crystal, case, method, remark, ¹¹⁵In nuclear quadrupole coupling constant (C_Q) [MHz]
InGaZnO₄ in the amorphous state, "In atom (bonded to 5 O; to 6 O without the defect; 3.04 Å from the defect) at an O vacancy (charge +2; the missing O was bonded to 2 In, 1 Ga and 1 Zn; nearest metals Ga at 2.2 Å, Zn at 2.4 Å, In at 2.4 Å, In at 3.0 Å and Zn at 3.4 Å)", HSE06 on r2SCAN geometries, "such values missed their lab check, which had only other elements; a learned potential made the glass; the sign means little, as η is near 1", 345